[r2SCAN, against HSE06's band edges] HgBe₇Te₈ [C2], interstitial H atom (Hᵢ): donor level below the CBM = 1.70 eV, acceptor ionisation energy (EA − EV) = 0.81 eV, deepest defect level measured from the nearest band edge = 0.81 eV, defect formation energy of interstitial hydrogen in the +1 charge state for EF at the top of the valence band = 1.32 eV
[HSE06] HfTi₂O₆ [Pnma] (remark: without LO-TO splitting): highest optical phonon frequency at Γ = 878 cm^-1
[r2SCAN] Ca₂Hf₃O₈ [C2/m]: formation energy per atom = -3.6 eV atom⁻¹
[r2SCAN] Al2WO6 [Pbcn], (130) surface: surface energy σ = 1.2 J/m2
[r2SCAN] Fe₃As [Pm-3n]: cell volume per atom = 12 Å3/atom
[vdW-DF-cx] Cu₂TiTe₄ [P-3m1]: magnetization M = 0.0 μB/atom
[r2SCAN] TaRe₄N₃ [P-6m2]: density ρ = 17.82 g/cm³, energy relative to the most stable decomposition products = 137 meV atom⁻¹, E_coh = 6.92 eV atom⁻¹, DOS at the Fermi level = 0.28 per eV per atom
[r2SCAN] InGaTeO₆(10-12) [P-31c]: ionization potential = 7.2 eV
[the study of adsorption in BEEF-vdW (on RPBE's structures)] Ti3NbGaGe7 [C2], (130) surface, slab: large: standard deviation of the hydrogen adsorption energy over the BEEF-vdW ensemble = 0.05 eV, standard deviation of the nitrogen adsorption energy over the BEEF-vdW ensemble = 0.23 eV, σ_BEEF-vdW(ΔE_ads(H) − ΔE_ads(N)) = 0.23 eV
[HSE06] Ga₂Al₄O₉ [C2/c]: cell volume per atom = 9 Å3/atom
[r2SCAN, averaged at 300 K, over all directions] α-GaO(OH) [Pnma]: average effective mass of holes = 4.28 m0
[HSE06] BaAl₂ZrO₆ [P-1]: calculated Eg (direct) = 6.58 eV
[HSE06] Na11CuC12O12N12 [C2]: calculated E_gap = 4.5 eV
[r2SCAN] Sc6Mg2B8F [P-3m1]: density ρ = 3.26 g/cm³, energy relative to the most stable decomposition products = 39 meV atom⁻¹, E_coh = 5.53 eV atom⁻¹, DOS at the Fermi level = 0.40 per eV per atom
[an optimally tuned hybrid (PBE-based)] Cu₂HgO₄ [I4₁/a]: tuned short-range exact-exchange mixing parameter = 12.1 %, Wannier spread Ω of the orbital used for tuning = 1.22 Å²
[r2SCAN] V₂Ga₅(001) [P4/mbm]: surface energy σ = 1.6 J/m2
[HSE06] ThTeS [Pnma]: calculated Eg (direct) = 0.77 eV, calculated Eg^SOC = 0.52 eV
[r2SCAN] MnCoP(101) [Pnma]: WF = 4.2 eV
[r2SCAN+rVV10] LaGdBi₁₄Te₁₆Se₁₆ [P1]: elastic shear modulus = 14 GPa, modulus of elasticity = 36 GPa
[r2SCAN+rVV10] NaAl3As2Te2 [P-4m2]: magnetization M = 0.0 μB/atom
[r2SCAN] Ca₆Au₂Si₉ [Fmmm], neutral Ca vacancy (V(Ca)), Ca-rich: defect formation enthalpy ΔHf = 3.5 eV
[r2SCAN+rVV10] LaI2Br [Cmcm]: density ρ = 4.23 g/cm³, energy relative to the most stable decomposition products = 50 meV atom⁻¹, E_coh = 4.05 eV atom⁻¹
[r2SCAN] Cu₂Au₅In(101) [I4/mmm]: surface energy σ = 0.9 J/m2
[the study of adsorption in HSE06 (starting from r2SCAN's structures)] wurtzite ZnS [P63mc], (11-20) surface: CO adsorption energy (HSE06) = -0.23 eV
[r2SCAN] CrZr₃₁O₁₅N₃₃ [P1]: energy relative to the most stable decomposition products = 35 meV atom⁻¹
[r2SCAN] BaW₄B₄ [C2/m]: elastic shear modulus = 44 GPa, modulus of elasticity = 109 GPa
[r2SCAN] Zr₂CuSi₂PSe [P4/nmm]: cell volume per atom = 17 Å3/atom
[r2SCAN] CaMg₂B₃₀C₆N₂₄ [P-3]: elastic shear modulus = 82 GPa, modulus of elasticity = 201 GPa
[r2SCAN] tetragonal SrNbO₃: formation energy per atom = -3.1 eV atom⁻¹
[r2SCAN] KZr14S12 [Cmmm]: density ρ = 5.14 g/cm³, energy relative to the most stable decomposition products = 62 meV atom⁻¹, E_coh = 5.89 eV atom⁻¹, DOS at the Fermi level = 0.29 per eV per atom
[r2SCAN] NaSr3LaTi5O15 [I-42m], (110) surface: surface energy σ = 1.2 J/m2
[r2SCAN+rVV10] Ti3Te2 [I4/mmm]: area-normalized exfoliation energy = 26.8 meV/Å^2, E_exf (no vdW term) = 6.9 meV/Å^2